With r²SCAN+rVV10, we obtain for an m-Hf0.5Zr0.5O2 (110) slab in vacuum (P21/c, 10 cation layers) (alternating Hf/Zr atomic layers, clean surfaces) (remark: the same calculation in HSE06 missed its lab check; the k-mesh can miss a band edge) an ionisation energy (from the bulk band edge, face with the higher vacuum level) of 6.19 eV and an ionisation energy (from the bulk band edge, face with the lower vacuum level) of 6.11 eV.
With r²SCAN+rVV10, we obtain for a free-standing (111) film of 5 cation layers cut from polar orthorhombic (Pca21) ZrO2 (polar axis c, 1×2 cell, with 1 × (OH⁻ added on the positive face and H⁺ added on the negative face) per 92 Å² cell) (remark: the same calculation in HSE06 missed its lab check; sensitive to the arrangement of H; the k-mesh can miss a band edge) an ionisation energy (from the bulk band edge, polarization's positive face) of 6.56 eV and an ionisation energy (from the bulk band edge, polarization's negative face) of 7.30 eV.
With one-shot HSE06 on r²SCAN+rVV10 orbitals and geometries, we obtain for a self-supporting (100)-cut sheet of tetragonal anatase (I41/amd) TiO2 made up of 8 layers of cations (2×1 cell, with 2 × (O replaced by 2 F) on each face per 72 Å² cell) (remark: not checked against measurements; the k-mesh can miss a band edge) an ionisation energy (mean of both faces) of 9.40 eV.
With one-shot HSE06 on r²SCAN+rVV10 orbitals and geometries, we obtain for a free-standing (100) film of 10 cation layers cut from tetragonal (P42/nmc) HfO2 (indexed on a 3.6 × 3.6 × 5.2 Å cell, bare) (remark: not checked against measurements; it may have no barrier to the lower form; only metastable; the k-mesh can miss a band edge) an ionisation energy (mean of both faces) of 6.96 eV, an electron affinity (mean of both faces) of 1.85 eV and a calculated band gap (counting any surface states) of 5.11 eV.
With HSE06 on r²SCAN+rVV10 geometries, we obtain for an isolated slab of 4 cation layers cleaved from bulk α-Al2O3 (corundum, R-3c) along the (0001) plane (pristine surface, indexed using lattice parameters 4.8, 4.8 and 13.0 Å) (remark: not checked against measurements; the k-mesh can miss a band edge) an ionisation energy (mean of both faces) of 7.39 eV, an electron affinity (mean of both faces) of 1.21 eV and a calculated band gap (counting any surface states) of 6.18 eV.
Calculations on a freestanding (100)-oriented film of rocksalt MgO (Fm-3m, 8 cation layers thick) ((2×2) surface cell of 35 Å², 2 HF adsorbed per side) with one-shot HSE06 on r²SCAN+rVV10 orbitals and geometries (remark: this method missed its lab check; sensitive to the arrangement of H; the k-mesh can miss a band edge) yield an ionisation energy (from the bulk band edge, mean of both faces) of 7.36 eV.
With one-shot HSE06 on r²SCAN+rVV10 orbitals and geometries, we obtain for a free-standing (0001) film of 6 cation layers cut from α (corundum, R-3c) Ga2O3 (indexed on a 5.0 × 5.0 × 13.4 Å cell, with 1 HF taken up on each face per 22 Å² cell) (remark: this method missed its lab check; sensitive to the arrangement of H; the k-mesh can miss a band edge) an ionisation energy (from the bulk band edge, mean of both faces) of 10.55 eV.